## a free-standing (100) film of 6 cation layers cut from polar orthorhombic (Pca21) Hf0.5Zr0.5O2, polar axis c, Hf and Zr in alternate planes, at -1.5% biaxial strain, bare
r2SCAN+rVV10 results
remark: this method missed its lab check
relative change in interlayer spacing from the bulk value for cation layers 1 and 2 (layer 1 at the positive face of the polarisation): 1.3 %
relative change in interlayer spacing from the bulk value for cation layers 2 and 3 (layer 1 at the positive face of the polarisation): 0.8 %
relative change in interlayer spacing from the bulk value for cation layers 3 and 4 (layer 1 at the positive face of the polarisation): 0.5 %
relative change in interlayer spacing from the bulk value for cation layers 4 and 5 (layer 1 at the positive face of the polarisation): 0.8 %
relative change in interlayer spacing from the bulk value for cation layers 5 and 6 (layer 1 at the positive face of the polarisation): 1.7 %

## fcc Cu(111) / 4 atomic planes of fcc Rh(111) / fcc Cu(111) junction, ordered from bottom to top, strained by ≤ 3.9%, parallel close-packed rows, top and bottom leads aligned
r2SCAN meta-GGA results
remark: an idealized interface
plane-to-plane distance from the lowest rhodium layer to the copper layer directly beneath it: 2.17 Å
shortest Cu–Rh bond length between the bottom Cu and the Rh film: 2.63 Å

## gaseous IrFCl3⁻, triplet, anion of: trichlorofluoroiridium
ωB97X-D3(BJ) results
Ir–F interatomic distance: 1.926 Å
distance between the central Ir atom and a coordinating Cl atom: 2.270 Å
min ∠Cl-Ir-Cl: 91 degrees
maximum Cl–Ir–Cl valence angle: 177 degrees
smallest Cl–Ir–F bond angle: 89 degrees
largest Cl–Ir–F bond angle: 180 degrees

## gaseous SbHBr⁻, singlet, anion of: bromohydridoantimony
ωB97X-D3(BJ) results
ZPE: 0.167 eV

## the gas-phase dissociation SiHClBrI⁺ → SiHClI + Br⁺
ωB97M-V//ωB97X-D3(BJ) results
remark: not checked against measurements
D(0 K): 5.84 eV

## anatase titanium dioxide (I41/amd, #141), aluminum-vacancy pair (Al_Ti–Va_O), in the q = +1 charge state
r2SCAN meta-GGA results
remark: HSE06 may give another structure
QTAIM charge of a single O atom 1.7 Å away from the defect centre: -1.31 e
average net Bader charge of 2 oxygen atoms at a distance of 2.0 Å from the defect centre: -1.30 e
QTAIM charge of a single O atom 2.3 Å away from the defect centre: -1.29 e
QTAIM charge of a single Ti atom 2.6 Å away from the defect centre: 2.28 e
QTAIM charge of a single O atom 2.8 Å away from the defect centre: -1.30 e
QTAIM charge of a single O atom 3.0 Å away from the defect centre: -1.16 e

## *CH3CCHC(CH2)O + *O → *CH3CCHC(CH)O + *OH on Mo(321)
harmonic transition-state theory on r2SCAN+rVV10//rev-vdW-DF2 results
remark: the same calculation in rev-vdW-DF2 missed its lab check on barriers
log10 of the forward rate constant in site⁻¹ s⁻¹ at 200 °C and unit coverages: -0.8
log10 of the forward rate constant in site⁻¹ s⁻¹ at 300 °C and unit coverages: 1.6
log10 of the forward rate constant in site⁻¹ s⁻¹ at 400 °C and unit coverages: 3.2
log10 of the site-normalized backward rate constant in s⁻¹ at unit coverages, 300 °C: 4.6

## gas-phase dissociation Al(iPr)Cl2 → AlCl2 + iPr
CCSD(T)//ωB97X-D3(BJ) results
remark: not checked against measurements
BDE at 0 K: 3.17 eV

## gas-phase reaction SnH3(nPr) → SnH4 + propene
PBE0-D3(BJ) results
modulus of the imaginary harmonic frequency of the transition structure: 1044 cm⁻¹
TS C-H bond distance (cleaving bond): 1.801 Å
TS Sn-C bond distance (cleaving bond): 2.432 Å
Sn-H distance of the forming bond at the TS: 1.926 Å

## HfAl2O5 with an amorphous structure, one He atom, energetically preferred site in one glass model, centered 2.24 Å from the nearest atom of the unperturbed network, closest approach He–O at 2.31 Å
rev-vdW-DF2 on r2SCAN+rVV10 geometries results
remark: not checked against measurements; a learned potential made the glass
solution energy E_sol (gas-phase reference, negative = bound): 0.49 eV

## B-doped Ge (Fd-3m, 2.0×10²⁰ cm⁻³, 0.463 at.% substitutional B), regularly spaced neutral dopants, constrained to the pristine r2SCAN cell, no SO coupling, CBM assigned to the L point
TASK on r2SCAN geometries results
remark: the same calculation in HSE06 missed its lab check
blue shift of the absorption edge of the undoped host at the same hole concentration in jellium: 0.334 eV
optical mass of the pristine host at the same hole density with compensating jellium: 0.239 mₑ
unscreened plasma energy of the pristine host with as many holes and a uniform compensating background charge: 1.08 eV

## an isolated pair of neutral I and Bi atoms, lowest electronic state found, the interaction energy over the bare nuclei's repulsion
scalar-relativistic r2SCAN results
remark: not checked against measurements
screening function Φ(R = 0.9 Å): 0.00877
screening function Φ(R = 1 Å): 0.00622
screening function Φ(R = 1.1 Å): 0.00443

## *AlH(CH3)2Cl → *Al(CH3)2Cl + *H on the Al/Sc-terminated Al3Sc(111) facet
rev-vdW-DF2 results
stretched Al-H bond length in the TS geometry (bond breaking): 2.20 Å
imaginary frequency of the transition state (magnitude, rigid slab): 38 cm⁻¹
Q_ads^TS (Bader, net): -1.10 e
ZPE correction to the forward barrier: -0.02 eV

## tetragonal strontium titanate, oxygen–titanium divacancy (Va_O–Va_Ti), charge -1, spin 1/2, on the O site with 4 Sr and 2 Ti at a mean 2.49 Å, about C1 symmetry, nucleus: Ti with 6 O at 1.84 to 2.03 Å, 2.0 Å from the atom with the most spin
r2SCAN on HSE06 geometries results
remark: this charge is never the stable one; some of the distortion may be the host's own
e²qQ/h of ⁴⁷Ti: -18.2 MHz
∫(ρ↑ − ρ↓) dV over the atom's Voronoi cell: -0.034 electrons

## α-quartz SiO2(0001) with a geminal silanol density of 9.7 nm⁻², intact adsorbed HfI4, at a coverage of 0.70/nm²
r2SCAN on r2SCAN+rVV10 geometries results
change in the vacuum energy level from the adsorbate-free to the adsorbate-covered surface: 0.43 eV

## a-In–Ga–Zn–O with cation ratio In:Ga:Zn = 3:1:2, O vacancy (charge +1; the missing O was bonded to 1 In, 1 Ga and 2 Zn; nearest metals Ga at 2.0 Å, Zn at 2.1 Å, Zn at 2.3 Å, In at 2.6 Å and Ga at 3.3 Å)
r2SCAN meta-GGA results
remark: not checked against measurements; a learned potential made the glass; this form is never the stable one in HSE06
rms width of the whole ESR spectrum from In, Ga and H hyperfine coupling: 24.2 mT
root-mean-square width of the entire electron spin resonance spectrum arising from indium, gallium and hydrogen hyperfine interactions (neglecting the nucleus that broadens it most): 10.7 mT
fractional spin participation ratio in a supercell of approximately 170 atoms: 0.075

## a-In–Ga–Zn–O with cation ratio In:Ga:Zn = 2:1:1, Ga atom (with a share of the trapped electrons; neighbours O at 1.82, 1.85 and 1.89 Å; nearest metal In at 2.89 Å; 1.63 Å from the defect) at an O vacancy (charge 0; the missing O was bonded to 2 In and 1 Ga; nearest metals Ga at 1.6 Å, In at 1.7 Å, In at 2.2 Å, Zn at 3.8 Å and In at 3.9 Å)
LAK on r2SCAN geometries results
remark: such values missed their lab check; a learned potential made the glass
⁷¹Ga quadrupole coupling constant (C_Q): 15.3 MHz
asymmetry parameter of the nuclear quadrupole interaction: 0.72

## CH2CHCHCH on Si-terminated C54-TiSi2(111)
RPBE//rev-vdW-DF2 results
remark: the same calculation in rev-vdW-DF2 missed its lab check; the surface itself rearranges
formation energy w.r.t. CH4(g) + H2(g): 5.29 eV

## gaseous MoCl4(OiPr)⁻, triplet, anion of: tetrachloro(isopropoxo)molybdenum
ωB97X-D3(BJ) results
Mo Hirshfeld charge: 0.57 e
lowest Cl Hirshfeld atomic charge: -0.40 e
maximum Cl partial atomic charge (Hirshfeld): -0.28 e
net Hirshfeld charge on the OiPr ligand: -0.24 e
spin population (Hirshfeld) of the molybdenum atom: 1.64
lowest Hirshfeld spin population on a single Cl atom: 0.05

## silver–tin neutral-atom pair in isolation, lowest state found, classical two-body scattering using the repulsive portion of V(R), COM collision energy
scalar-relativistic CCSD(T) results
remark: not checked against measurements
momentum-transfer cross section at 100 eV: 5.38 Å²
momentum-transfer cross section at 300 eV: 3.53 Å²

## a-Al2O3 dielectric layer contacted on both sides by W(110)
LAK results
remark: one small model of the interface
number of electrons gained by the electrode per unit interface area from Bader analysis: -1.08 per nm²

## bare β-Si3N4(0001), O atom (bonded to 2 Si of the surface) of reacted O3 (split into O (on Si) and O2 (on N and Si)), coverage 0.67 per nm²
PBEsol ΔSCF on r2SCAN+rVV10 geometries results
remark: not checked against measurements; the surface is metastable, as it has a lower form; other products may be lower
O 1s BE shift (reference: O attached to O in O3 vapor): -4.47 eV

## SiO2 on 4H-SiC(11-20), Si atom (bonded to 3 C at 1.91 to 2.07 Å; 0.0 Å from the defect's centre; 0.6 Å into the 4H-SiC from the interface) at a Si dangling bond (backed by three C) (charge -1; 0.6 Å into the 4H-SiC from the interface) in a stack
r2SCAN ΔSCF on HSE06 geometries results
remark: atoms' shifts narrowly missed their lab check; one small model of the interface; the frozen core made Si's shifts 12% too large in test molecules
XPS binding-energy shift of Si 2p from the same atom's defect-free value: -2.04 eV

## Ge(100)-(2×1), with one Cl on each dimer atom, etch step (*Ge)2GeCl2 → the surface without it + GeCl2(g) (GeCl2 leaving; once the site has reacted with 1 HCl), 1.28 nm² cell
HSE06-D3(BJ)//r2SCAN+rVV10 with a ωB97M-V cluster correction results
remark: r2SCAN+rVV10 missed its lab check on desorption; includes the strain of a crowded layer
reaction energy including product desorption: 2.09 eV
product desorption energy: 0.71 eV